Computed values

| Crystal | Symmetry | Theory | Refractive index | Birefringence | experimental value |
|---|---|---|---|---|---|
| tetragonal F3HgRb | I4/mcm | r2SCAN, of the electrons alone, at long wavelengths | 1.666 | 0.018 | - |
| monoclinic OsPS | P21/c | r2SCAN, of the electrons alone, at long wavelengths | 3.890 | 0.151 | - |
| cubic F6GaTl3 | Fm-3m | r2SCAN, of the electrons alone, at long wavelengths | 1.780 | 0.000 | - |
| akimotoite (MgO3Si) | - | r2SCAN, of the electrons alone, at long wavelengths | 1.731 | 0.029 | MgO3Si (clinoenstatite): refractive index = 1.66 (at 589 nm, single listed index); MgO3Si (enstatite, Pbca): size of the birefringence = 0.009 (single crystal, at 589 nm, natural mineral, gamma minus alpha) |